Q: What does DFT (r2SCAN) give for CdMnSnS4 (Imma)?
A: The volume per atom is 22.2 Å³/atom.

Task: estimate the DFT (r2SCAN) result for ordered Y3In0.75Al0.25 (P4/mmm).
Answer: Y 4d orbital occupancy per atom 2.1, barycentre of the filled part of the Y 4d band referenced to the Fermi energy -1.20 eV, In 5s orbital occupancy per atom 1.2, barycentre of the filled part of the In 5s band referenced to the Fermi energy -5.67 eV, In 5p orbital occupancy per atom 2.6 and barycentre of the filled part of the In 5p band referenced to the Fermi energy -1.66 eV